Computed values

Formula	System	Functional	Remark	Result
gallium(III) nitride	V_N–V_Ga complex, M_tot = 0 μ_B at q = 0, M_tot = 1 μ_B at q = -1	HISS	a lower electronic state was found; such values missed their lab check	vertical PL energy, conduction band electron captured by the defect at q = 0 0.66 eV; vertical photoionization energy for hole emission from charge state 0 3.40 eV
amorphous SiO2 with 4.1 OH per nm²	Cl atom (in Cl3Ta; bonded to Ta; accepting an H bond from O; Cl-Ta 2.33 Å; one of 2 alike) of the adsorbed product of the step O-H* + O-TaCl4* → (O)2TaCl3* + HCl (earlier: TaCl5 binds at O-H and loses Cl as HCl), coverage 0.69 per nm²	HSE06 ΔSCF on r2SCAN+rVV10 geometries	its lab check passed, but had no case like this; one small patch, and a learned potential made the glass; the surface is metastable, as it has a lower form; the product may have lower forms	Cl 2p3/2 binding energy (referenced to the vacuum level of the adsorbate-free surface, calibrated to one measured line) 205.56 eV